compound & space group & system & theory & remark & result \\
\hline
the reaction H2O* + Cl* → HCl* + OH* on Ni-terminated δ-Ni2Si(100) (axes b < a < c) & - & - & RPBE//rev-vdW-DF2 & not checked against measurements & Δ$_{r}$E for separately adsorbed species 0.83 eV \\
ferroelectric TaLiO$_{3}$ & - & substitutional Na impurity at the Li site (NaLi) & G0W0@r2SCAN + r2SCAN relaxation energies & the carriers may be the host's own; a charge may not be stable; the host's gap is unsure; the carriers probably lie mostly on the host's atoms; not converged with the cell's size; not checked against measurements & (+4/+3) CTL above the VBM 0.76 eV \\
2×1 H/Ge(001) surface with one Sb atom dimerized with the first atom & - & reaction H* + H* → H2(g) (recombinative desorption) at neighbouring atoms of two dimers in one row (Ge-H and Ge-H), no H on Sb, 2.56 nm² surface cell & rev-vdW-DF2//r2SCAN+rVV10 & r2SCAN+rVV10 missed its lab check on barriers & E$_{a}$ 1.34 eV; ΔE‡_rev (adsorbed products) 0.28 eV \\
a-Al$_{2}$O$_{3}$ with F coverage of 7.2 nm⁻² & - & F atom (bonded to Al of the surface) of reacted XeF2 (split into Xe (with no bond to the surface) and 2 × F (on Al)), θ = 0.90 nm⁻² & r2SCAN+rVV10 & one small patch, and a learned potential made the glass; the surface is metastable, as it has a lower form; other products may be lower & length of the F-Al bond to the substrate 1.65 Å; z − z(top heavy atom of the adsorbate-free surface) 0.3 Å \\
the aqueous cleavage of the Si-O bond of Si(CH3)(OH)2-OSiH3 (a cluster model of a low-k organosilicate) by acid hydrolysis with H3O⁺ & - & 3 further explicit waters, etchant at 1 mol/L, associative path & ωB97M-V/SMD//B3LYP-D4 & this method missed its lab check; the change with temperature is unreliable; probably too high, as the hydronium must stay beside the bond & Gibbs free energy barrier at 80 °C (largest rise from the reactants or any preceding minimum) 98.6 kJ/mol; log₁₀(k$_{TST}$/s⁻¹) per bond (80 °C, [etchant] = 1 M) -1.7; Gibbs free energy barrier at 160 °C (largest rise from the reactants or any preceding minimum) 114.2 kJ/mol; log₁₀(k$_{TST}$/s⁻¹) per bond (160 °C, [etchant] = 1 M) -0.8 \\
elementary step CH$_{3}$CHCH* → CH$_{2}$CHCH* + H* at the Al/Rh-terminated (110) surface of RhAl & - & - & rev-vdW-DF2 & - & C-H separation at the saddle point for the dissociating bond 1.59 Å; magnitude of the imaginary frequency at the transition state in the rigid-slab approximation 800 cm^-1; net adsorbate charge at the transition state from Bader analysis -0.94 e; ΔZPE‡ (forward) -0.13 eV \\
binding of neutral C$_{2}$H$_{2}$O$_{4}$ to [Si(C$_{2}$HO$_{4}$)(OH)$_{3}$(H$_{2}$O)] in water yielding [Si(C$_{2}$O$_{4}$)$_{2}$(H$_{2}$O)$_{2}$] and 2 H$_{2}$O & - & ligand, in any protonation state: oxalate & ωB97M-V/SMD//B3LYP-D4 with 12 explicit outer waters plus a DLPNO-CCSD(T) correction found without them & not checked against measurements, and ωB97M-V/SMD's mean absolute error on binding constants is 1.8 log units & log K at 25 °C 8.8 \\
bare Co(0001) & - & reaction [C2H3O2]* + Ru(tmm)(CO)3 → [C2H3O2]Ru(tmm)(CO)2* + CO (Ru(tmm)(CO)3 = tricarbonyl(trimethylenemethane)ruthenium) at a full inhibitor layer of acetic acid (bound by AcOH → C2H3O2* + ½ H2; 6.8 per nm²), 1.47 nm² cell & optB88-vdW//r2SCAN+rVV10 & not checked against measurements & reaction energy from the separated reactants to the adsorbed products 0.68 eV \\
gaseous IrCp(thf)⁻ & - & quartet, in loosely held pieces, anion of: (cyclopentadienyl)(tetrahydrofuran)iridium & B2GP-PLYP-D3(BJ)//ωB97X-D3(BJ) & a ground state's spin is unsure & relative electronic energy of the doublet state (quartet = 0) -0.16 eV \\
half-monolayer (2×1) phase of O in triply coordinated sites on Mo(110) & - & surface O atom (bonded to 3 Mo, and to Hf of the adsorbate; 0.1 Å above the adsorbate-free surface's top heavy atom; one of 2 alike) beside intact adsorbed Hf(NMe2)4, θ = 0.89 nm⁻² & RPBE ΔSCF on r2SCAN+rVV10 geometries & its lab check passed, but had no case like this; partly dissociated, with a bond stretched by over 18%; at best metastable, as a reacted form is lower & BE(O 1s) relative to the Fermi edge with single-line experimental calibration 530.74 eV \\
the gas-phase reaction SeCl(OMe) → SeCl + OMe & - & - & a collision-limit estimate on r2SCAN-D4//PBE0-D3(BJ) & not checked against measurements & log10 of the upper-bound first-order rate constant (s⁻¹) in the high-pressure limit at 200 °C -6.0; log10 of the upper-bound first-order rate constant (s⁻¹) in the high-pressure limit at 300 °C -1.9; log10 of the upper-bound first-order rate constant (s⁻¹) in the high-pressure limit at 400 °C 1.0 \\
single gas-phase pair of neutral H and W atoms & - & state: lowest found, energy reference: free atoms & scalar-relativistic LDA & not checked against measurements & interatomic potential energy U(r) at r = 0.07 Å 8086.9 eV; interatomic potential energy U(r) at r = 0.1 Å 4608.5 eV; interatomic potential energy U(r) at r = 0.125 Å 3158.7 eV; interatomic potential energy U(r) at r = 0.15 Å 2266.3 eV; interatomic potential energy U(r) at r = 0.2 Å 1262.8 eV; interatomic potential energy U(r) at r = 0.25 Å 765.0 eV \\
cleavage of hydrogen from surface-bound CH$_{3}$CH$_{2}$CHC, with CH$_{3}$CHCHC and H both staying adsorbed, on RuAl(100) terminated by aluminum & - & - & harmonic transition-state theory on r2SCAN+rVV10//rev-vdW-DF2 & the same calculation in rev-vdW-DF2 missed its lab check on barriers & 200 °C forward rate constant, log10(k/s⁻¹) 0.0; 300 °C forward rate constant, log10(k/s⁻¹) 2.2; 400 °C forward rate constant, log10(k/s⁻¹) 3.8; base-10 logarithm of the per-site reverse rate constant in s⁻¹ at 300 °C and unit coverages 3.0 \\
[RuF₅(OH)]³⁻ anion in water & - & six-coordinate octahedral, total spin 1/2 & B3LYP-D4/C-PCM with no outer waters & - & shortest Ru–F bond distance 2.023 Å; Ru–F bond length (max) 2.086 Å; Ru–OH distance 1.991 Å \\
ZnGaInO$_{4}$ & P2/m & substitutional Si impurity at the Ga site adjacent to Zn on the Ga site (SiGa–ZnGa), ordered cation sublattice, most stable configuration taken separately for each charge state & r²SCAN & not checked against measurements & lowest principal elastic dipole moment at charge 0 (positive sign: defect expands the lattice) -3.3 eV; intermediate eigenvalue of the elastic dipole tensor in charge state 0 (positive for lattice expansion) -2.2 eV; maximum eigenvalue of the elastic dipole tensor P$_{ij}$ for q = 0 (positive = expansive) 2.8 eV \\
MgO & Fm-3m & B on Mg's site, charge -1, B relaxed off the site, no free-carrier scattering, 1e20 defects/cm³ & PBEsol (partly with r2SCAN force constants) + T-matrix and Boltzmann transport & the same calculation in r2SCAN missed its lab check on dopants that give free carriers & average phonon-defect scattering rate at 2 THz due to the mass difference only 0.029 ns⁻¹; average phonon-defect scattering rate at 3 THz due to the mass difference only 0.15 ns⁻¹; average phonon-defect scattering rate at 4 THz due to the mass difference only 0.47 ns⁻¹; average phonon-defect scattering rate at 6 THz due to the mass difference only 2.4 ns⁻¹; average phonon-defect scattering rate at 8 THz due to the mass difference only 11 ns⁻¹; average phonon-defect scattering rate at 12 THz due to the mass difference only 14 ns⁻¹ \\
pristine Ru(0001) & - & reaction [C2H3O2]* + Ta(NMe2)5 → NMe2* + [C2H3O2]Ta(NMe2)4* (Ta(NMe2)5 = pentakis(dimethylamido)tantalum) at a full inhibitor layer of acetic acid (bound by AcOH → C2H3O2* + ½ H2; 7.6 per nm²), surface cell area 1.57 nm² & rev-vdW-DF2//r2SCAN+rVV10 & not checked against measurements; a surface atom is drawn up, over an unknown barrier; from a constrained structure, not a true saddle & E$_{TS}$ relative to the separated reactants 6.93 eV; reaction barrier from the adsorbed state 7.47 eV \\
gas-phase reaction AsBr2 → AsBr + Br & - & - & PBE0-D3(BJ) & - & As-Br bond distance to the departing ligand in the reactant complex 2.313 Å; Wiberg-Mayer bond order to the leaving group (total) 1.07; relaxed force constant of the dissociating bond 203 N/m; QTAIM charge of the leaving ligand in the reactant -0.36 e; electronic dissociation energy to frozen fragments 274 kJ/mol \\
the gas-phase ligand exchange WF6 + Al(CH3)2Cl → WClF5 + Al(CH3)2F & - & - & PBE0-D3(BJ)//ωB97X-D3(BJ) (ωB97X-V for some structures) & not checked against measurements & relative enthalpy ΔH of the singlet TS in step 2 of 2 at 298 K (separated reactants as zero) 29.5 kJ/mol \\
reaction Ni(dmap)* → Ni* + dmap* on Al/Ni-terminated NiAl(110) & - & dmap: 1-dimethylamino-2-propoxide & optB88-vdW//rev-vdW-DF2 & this method puts whole depositions too far uphill & Δ$_{r}$E for separately adsorbed species 0.46 eV \\
SiO$_{2}$(101) surface in the α-cristobalite phase with a silanol number of 4.9 OH/nm² (single silanols) & - & etch step (*O)3Si(CH3) + H2O(g) → (*O)3Si(OH) + CH4(g) (H2O replacing CH3), cell area 1.63 nm² & HSE06-D3(BJ)//r2SCAN+rVV10 with a ωB97M-V cluster correction & not checked against measurements & energy of adsorption before reaction (negative = favourable) -0.71 eV; ΔE (separated reactants → separated products) -1.12 eV; energy change on forming the adsorbed products from the separated reactants -1.29 eV; desorption energy of the gas-phase product 0.17 eV \\
α-GaN & - & substitutional W impurity at the Ga site (WGa), charge state +3, free-carrier scattering neglected, defect concentration 1 × 10²⁰ cm⁻³ & HSE06 (partly with r2SCAN force constants) + T-matrix and Boltzmann transport & the same calculation in r2SCAN missed its lab check on dopants that give free carriers; from a small supercell, whose images affect the defect strongly & average phonon-defect scattering rate at 1 THz due to the mass difference only 0.13 ns⁻¹; average phonon-defect scattering rate at 1.5 THz due to the mass difference only 0.82 ns⁻¹; average phonon-defect scattering rate at 2 THz due to the mass difference only 3.6 ns⁻¹; average phonon-defect scattering rate at 3 THz due to the mass difference only 66 ns⁻¹; average phonon-defect scattering rate at 4 THz due to the mass difference only 90 ns⁻¹; average phonon-defect scattering rate at 6 THz due to the mass difference only 33 ns⁻¹ \\
Cl-passivated Si(111) (one Cl per top Si atom) in which 7.8 Cl/nm² have been swapped for F & - & 1.15 nm² supercell & r2SCAN+rVV10 & from a provisional projection & mean F-Si ICOHP for added F bonded to 1 Si -8.14 eV; average F–Si ICOBI of added F atoms coordinated to 1 Si 0.67 \\
first transition state in the aqueous oxidation of the Si-Si bond of Si(OSiH3)2(SiH3)-SiH3 (a cluster model of silicon under its native oxide) by H2O2 & - & 3 further explicit waters, etchant at 1 mol/L, multistep oxidation; at this point: Si-O forms and H transfer & ωB97M-V/SMD//B3LYP-D4 & - & Si(central)–Si(leaving) Wiberg index 0.91; IAO charge on the central Si atom 1.04 e; leaving Si atom charge (IAO) 0.33 e; Wiberg bond index of the forming Si–O bond 0.36 \\
amorphous HfO$_{2}$ with 6.7 OH/nm² & - & reaction O-[C3H9Si]* + Hf(MeCp)2Me2 → O-Hf(MeCp)2Me* + [C3H9Si]Me (Hf(MeCp)2Me2 = dimethylbis(methylcyclopentadienyl)hafnium) at a full inhibitor layer of (dimethylamino)trimethylsilane (bound by SiMe3(NMe2) + H* → SiC3H9* + C2H7N; 2.5 per nm²), 1.19 nm² supercell, gas pressure 10 Pa & transition-state theory on rev-vdW-DF2//r2SCAN+rVV10 & not checked against measurements; from a constrained structure, not a true saddle; one patch of a glass that a learned potential made; the final products' energy is unknown; with estimated vibrations & log10 of the site-normalised net rate (s⁻¹) at 150 °C, parallel reactions not considered -41.4; log10 of the site-normalised net rate (s⁻¹) at 250 °C, parallel reactions not considered -34.1; log10 of the site-normalised net rate (s⁻¹) at 350 °C, parallel reactions not considered -29.1 \\
the gas-phase dissociation In(CH2tBu)Cl2 → In(CH2tBu)Cl + Cl & - & - & ωB97M-V//ωB97X-D3(BJ) & not checked against measurements & BDE(0 K) 4.00 eV \\
Cl on O's site in amorphous In-Zn oxide (In:Zn = 1:2) & - & at an O site originally bonded to Zn at 1.96 Å, Zn at 2.03 Å, In at 2.06 Å, In at 2.46 Å, Fermi level at the conduction band minimum, against ½Cl2 and ½O2 & HSE06 (relaxed in HSE06) & a learned potential made the glass; not checked against measurements; one site in one model; the ion has left its site, so it's more like an interstitial near a neutral vacancy & formation energy in charge state -1 1.98 eV \\
amorphous In-Zn-O with In:Zn = 1:1 & - & O atom (bonded to 1 In and 3 Zn; 2.59 Å from the defect) at an O vacancy (charge 0; the missing O was bonded to 1 In and 3 Zn; nearest metals In at 1.5 Å, Zn at 1.7 Å, Zn at 2.4 Å, Zn at 2.4 Å and In at 3.4 Å) & r²SCAN & not checked against measurements; a learned potential made the glass; with the core hole its sign may differ & O 1s binding energy shift in the initial-state approximation, relative to the O mean in the pristine film -0.12 eV; initial-state ΔBE(O 1s) vs. the same atom without the defect 0.27 eV \\
aqueous ligand substitution [Ge(OH)$_{5}$]⁻ + C$_{4}$H$_{6}$O$_{6}$ → [Ge(C$_{4}$H$_{4}$O$_{6}$)(OH)$_{3}$(H$_{2}$O)]⁻ + H$_{2}$O & - & ligand, in any protonation state: L-tartrate & ωB97M-V/C-PCM//B3LYP-D4 with no outer waters & not checked against measurements, and ωB97M-V/SMD's mean absolute error on binding constants is 8.1 log units & log K at 25 °C 11.4 \\
polar orthorhombic (Pca21) Hf0.5Zr0.5O2 with Mg on 3.12% of the cation sites and compensating vacancies on 1.56% of the O sites & - & (111) film at -3% biaxial strain, one quasi-random Zr16Hf15MgO63 cell, uniform polarization reversal through the tetragonal structure & r2SCAN+rVV10 & the tetragonal structure is no minimum here, so the path may pass by others & mean distance moved by the anions relative to the cations 0.553 Å; effective charge per anion over the polarisation reversal path -1.97 e \\
one CO molecule on free-standing monolayer h-BN with a ten-atom hole (two fused rings) whose 8 rim atoms each carry one H & - & the relaxed defect's two sides differ, and one is called the upper & RPBE-D3(0) on r2SCAN+rVV10 geometries & r2SCAN+rVV10 missed its lab check on the few such cases measured & adsorption energy (in its physisorption well on the upper side, negative if bound) -0.148 eV \\
gaseous SnF & - & name: tin monofluoride & ωB97M-V//ωB97X-D3(BJ) & - & Sn 5p character of the excess-electron orbital in the relaxed anion 95 %; rms radius of the anion orbital holding the extra electron after geometry relaxation 2.2 Å \\